DFT results

Formula  Symmetry  Theory  Remark  Result
PuSe  R-3m  r2SCAN  -  reflectance at 450 nm 20 %; reflectance at 550 nm 33 %; reflectance at 633 nm 49 %; reflectance at 650 nm 50 %
SmCo9Si4  I4/mcm  r2SCAN  -  interband contribution to ε_2 at 3 eV 11; interband contribution to ε_2 at 5 eV 9.3
PbFeCr2F8  P-1  r2SCAN+U shifted to the HSE06 gap  -  static index of refraction (electronic only) 1.66; optical dielectric constant 2.77; index of refraction n for 589 nm light 1.70; long-wavelength refractive-index anisotropy 0.029; birefringence value (Δn) at λ = 589 nm 0.048; V-number 26
LaPd6B  R-3m  r2SCAN  -  La 5d orbital occupancy per atom 1.9; occupied La 5d band center relative to the Fermi level -2.55 eV; La 4f orbital occupancy per atom 0.2; occupied La 4f band center relative to the Fermi level -2.17 eV; Pd 4d orbital occupancy per atom 9.3; occupied Pd 4d band center relative to the Fermi level -2.66 eV
Ca2Pd6InB  C2/m  r2SCAN  -  Pd 4d orbital occupancy per atom 9.4; occupied Pd 4d band center relative to the Fermi level -2.93 eV; In 5s orbital occupancy per atom 1.3; occupied In 5s band center relative to the Fermi level -6.07 eV; In 5p orbital occupancy per atom 2.4; occupied In 5p band center relative to the Fermi level -2.53 eV
RaPb2P2  R-3m  r2SCAN+rVV10  -  ab-plane effective electron mass 0.13 mₑ; effective mass of electrons along the crystallographic c axis 0.69 mₑ
Ti2Co2IrPtZn2  P-4m2  r2SCAN  -  mean atoms-in-molecules (AIM) basin volume for Ti 9.0 Å^3; mean atoms-in-molecules (AIM) basin volume for Co 13.0 Å^3; mean atoms-in-molecules (AIM) basin volume for Ir 20.9 Å^3; mean atoms-in-molecules (AIM) basin volume for Pt 21.0 Å^3; mean atoms-in-molecules (AIM) basin volume for Zn 11.2 Å^3
Ti8CuC4  C2/m  r2SCAN  -  ρ × λ (worst axis) 32.5 ×10⁻¹⁶ Ω m²
Tl2ZnSnS4  I-42m  r2SCAN+rVV10 shifted to the HSE06 gap  -  static index of refraction (electronic only) 2.73; optical dielectric constant 7.46; index of refraction n for 589 nm light 3.02; long-wavelength refractive-index anisotropy 0.202; birefringence value (Δn) at λ = 589 nm 0.210; lowest photon energy with direct absorption coefficient α_dir ≥ 1 μm⁻¹ 2.65 eV
Mg2In3Ga4  P-1  r2SCAN  -  volume per atom 21.6 A^3/atom
Dy4Si2O7S3  I4_1/amd  r2SCAN  4f levels left out  dE_g/dP 1.6 meV/GPa; calculated band-gap deformation potential dE_g/d ln V -0.21 eV; calculated hydrostatic deformation potential of the lowest direct gap (dE/d ln V) -0.21 eV; incompressibility K 133 GPa
LaYRhGa  Amm2  r2SCAN  -  La 5d orbital occupancy per atom 2.2; occupied La 5d band center relative to the Fermi level -2.02 eV; La 4f orbital occupancy per atom 0.2; occupied La 4f band center relative to the Fermi level -1.79 eV; Y 4d orbital occupancy per atom 1.8; occupied Y 4d band center relative to the Fermi level -1.88 eV
CaMg2(SO4)3  P6_3/m  GW (G0W0@r2SCAN)  -  calculated minimum vertical gap between the valence and conduction bands 9.86 eV; spectral weight of the quasiparticle peak at the VBM 0.82; QP weight at the CBM 0.88
YScNi2Al4  Amm2  r2SCAN  -  closest Ni–Al contact distance 2.43 Å; closest Sc–Ni contact distance 2.69 Å; closest Y–Ni contact distance 2.74 Å
CoNi4Ru  C2/m  r2SCAN  -  elastic modulus c44 137 GPa; elastic modulus c55 87.9 GPa; elastic modulus c66 147 GPa; elastic modulus c15 55.6 GPa; elastic modulus c25 -2.1 GPa; elastic modulus c35 -61.8 GPa
Tb2SnS5  Pbam  r2SCAN  -  incompressibility 85 GPa
Ti3B3N  Cmcm  r2SCAN  -  elastic modulus c11 423 GPa; elastic modulus c12 158 GPa; elastic modulus c13 121 GPa; elastic modulus c22 526 GPa; elastic modulus c23 88.0 GPa; elastic modulus c33 564 GPa
Zn2Mn2Nb2O9  P-3c1  r2SCAN+U  -  total magnetic moment per atom 0.00 μB per atom
Pd3AuSb  C2/c  r2SCAN  -  electronic density of states at the Fermi level N(E_F) 0.46 per eV per atom
Fr3Sn2Br7  I4/mmm  r2SCAN+rVV10  -  hole effective mass in the ab plane 0.10 mₑ
Mg2PtIn  P6_3/mmc  r2SCAN  metallic, and in good metals electrons carry most of the heat  K/μ 2.58; speed of longitudinal sound waves 4.22 km/s; S-wave velocity V_S 2.13 km/s; average acoustic velocity 2.39 km/s; T_Debye 264 K; lower limit of lattice thermal conductivity 0.65 W/m-K
Fe2Rh4InAl  P4/mmm  r2SCAN + SOC  -  MAE/V -0.46 MJ/m³; MAE -0.16 meV per magnetic atom; magnetization due to electron spin 0.92 T
AgAuH2F8  C2/m  HSE06  -  calculated minimum vertical gap between the valence and conduction bands 1.98 eV; calculated band gap with SOC 1.88 eV; calculated lowest direct bandgap including spin-orbit interaction 1.91 eV
Co3Ni8  C2/m  r2SCAN  -  ΔH_f 0.00 eV atom⁻¹